DFT results

formula	symmetry	functional	result
AgGa$_{3}$Al$_{6}$	No. 36	r2SCAN	unscreened plasma energy of free electrons 5.49 eV; least unscreened plasma energy over polarisations 5.10 eV; lowest plasmon 14.17 eV; plasmonic quality −ε1/ε2 at 633 nm 1.5; sunlight absorbed by an opaque piece 14 %; daylight through a 10 nm film 10 %
Mo$_{3}$S$_{3}$Br	No. 148	r2SCAN	unscreened plasma energy of free electrons 1.54 eV; least unscreened plasma energy over polarisations 1.44 eV; lowest plasmon 22.59 eV; sunlight absorbed by an opaque piece 62 %; daylight through a 10 nm film 34 %; width of hyperbolic range 0.00 eV